DFT results

Crystal & Space group & Method & Mean atomic volume [Å³ per atom] \\
\hline
BiSnSbTe4 & R3m, #160 & rev-vdW-DF2 & 33.5 \\